Simulation summary

formula, symmetry, theory, remark, result
strontium silver germanide SrAgGe, "P-6m2, hexagonal", r2SCAN, -, imaginary part of the interband dielectric function at 0.5 eV 13; imaginary part of the interband dielectric function at 0.75 eV 18; imaginary part of the interband dielectric function at 1 eV 11; imaginary part of the interband dielectric function at 1.25 eV 2.9; imaginary part of the interband dielectric function at 1.5 eV 1.8; imaginary part of the interband dielectric function at 2 eV 18
Fr2BaP2O6, R-3m, r2SCAN, -, zz component of the P electric-field-gradient tensor in its principal axis system -0.65 ×10²¹ V/m²; EFG asymmetry parameter η at the P site 0.00; zz component of the O electric-field-gradient tensor in its principal axis system 7.45 ×10²¹ V/m²; EFG asymmetry parameter η at the O site 0.27; absolute value of eQV_zz/h at the oxygen nucleus 4.61 MHz; highest O NQR frequency 1.36 MHz
yttrium manganese silver carbide Y2MnAgC, "P4/mmm, tetragonal", r2SCAN, -, average volume per atom 19.4 Å³ per atom
TeSO4, Ima2, HSE06, -, computed lowest direct bandgap 4.63 eV; computed band gap including spin-orbit coupling 4.14 eV; computed lowest direct bandgap including spin-orbit interaction 4.38 eV
Sr-Ca-Cu-Au compound SrCaCuAu, "Amm2, orthorhombic", r2SCAN, -, elastic constant C44 22.4 GPa; elastic constant C55 23.3 GPa; elastic constant C66 21.0 GPa
C12H22CoO6, P-1, r²SCAN+rVV10 shifted to the HSE06 gap, -, "refractive index for 589 nm light polarised at an angle of 36° to the b-axis 1.50; n (λ = 589 nm, E at 52° to c) 1.68; 589 nm refractive index along an indicatrix axis inclined at 43° to a 1.73"
barium rhodium iridium boride BaRhIrB2, "I-4m2, tetragonal", r2SCAN, -, zz component of the B electric-field-gradient tensor in its principal axis system 1.19 ×10²¹ V/m²; EFG asymmetry parameter η at the B site 0.39; absolute value of eQV_zz/h at the boron nucleus 1.17 MHz; highest B NQR frequency 0.600 MHz
magnesium manganese titanium sulfide Mg2MnTi3S8, "R-3m, rhombohedral", r2SCAN, -, shortest Mg–S distance 2.41 Å; shortest Ti–S distance 2.47 Å; shortest Mn–S distance 2.54 Å
Sr-Pd-Au compound Sr5Pd2Au, "I4/mcm, tetragonal", r2SCAN, -, plasma frequency 2.39 eV; Fermi velocity vF (rms) 3.22 ×10⁵ m/s; bulk resistivity × electron mean free path 29.8 ×10⁻¹⁶ Ω m²; minimum plasma frequency 2.28 eV; largest intraband plasma frequency 2.59 eV; ρλ along the most favorable axis 25.0 ×10⁻¹⁶ Ω m²
potassium thorium copper phosphide KThCu2P2, "P-3m1, trigonal", r2SCAN, -, average volume per atom 21.0 Å³ per atom
copper magnesium nickel oxide CuMg14NiO16, "Pmmm, orthorhombic", r²SCAN+U, -, shortest Mg–O distance 2.03 Å; shortest Cu–O distance 2.04 Å; shortest Ni–O distance 2.07 Å
Gd-Ru-Al compound Gd2RuAl3, "P63/mmc, hexagonal", r2SCAN, -, mean Gd Bader volume 18.5 Å³; mean Ru Bader volume 30.5 Å³; mean Al Bader volume 16.5 Å³
RbAg2PS4, "I-42m, tetragonal", r²SCAN+rVV10, -, shortest P–S distance 2.05 Å; shortest Ag–S distance 2.60 Å; shortest Rb–S distance 3.22 Å
Zr-Fe-Al compound Zr3Fe8Al, "R3m, rhombohedral", r2SCAN, -, zz component of the Al electric-field-gradient tensor in its principal axis system -0.05 ×10²¹ V/m²; EFG asymmetry parameter η at the Al site 0.00; absolute value of eQV_zz/h at the aluminum nucleus 0.171 MHz; highest Al NQR frequency 0.051 MHz
rubidium gadolinium beryllium telluride RbGdBeTe3, "Cmcm, orthorhombic", HSE06, -, computed bandgap 1.96 eV
Mn-Pt compound MnPt8, "I4/mmm, tetragonal", r2SCAN, -, elastic constant C11 376 GPa; elastic constant C12 163 GPa; elastic constant C13 214 GPa; elastic constant C33 326 GPa; elastic constant C44 106 GPa; elastic constant C66 63.2 GPa
copper magnesium vanadium oxide Cu2MgV2O8, "C2/m, monoclinic", r²SCAN shifted to the HSE06 gap, -, RI (long-wavelength limit) 2.06; optical dielectric constant 4.25; refractive index at 589 nm 2.12; zero-frequency electronic birefringence Δn(0) 0.212; Δn at 589 nm 0.235; Abbe coefficient 26
Ti-Co-Ni compound Ti8CoNi3, "P4/mmm, tetragonal", r2SCAN, -, average volume per atom 14.4 Å³ per atom
orthorhombic HoAlO3, -, r²SCAN shifted to the HSE06 gap, 4f levels left out, "E_onset (direct absorption, α = 1/μm) 7.82 eV; computed E_onset − Eg 0.19 eV; E_onset (direct absorption, α = 10/μm) 8.23 eV; direct absorption coefficient at 589 nm 0.00 per μm; theoretical maximum power conversion efficiency of a 0.5 μm thick solar cell from direct absorption 0.0 %"
AgCu2I4, P-42m, r²SCAN+rVV10, -, average volume per atom 31.4 Å³ per atom
KNa4GaO4, Pbca, r2SCAN, -, conduction-band effective mass 0.40 m₀
GeAs2Te4, Pnma, r²SCAN+rVV10, -, conduction-band effective mass 0.37 m₀
Ba-Au-In compound Ba3Au2In9, "Immm, orthorhombic", r2SCAN, -, D(EF) 0.40 per eV per atom
Y-Pd-In compound YPd2In7, "I4/mmm, tetragonal", r2SCAN, -, hyperbolic spectral bandwidth Δ(ħω) 0.00 eV; average interband ε₂ between 800 and 2500 nm 40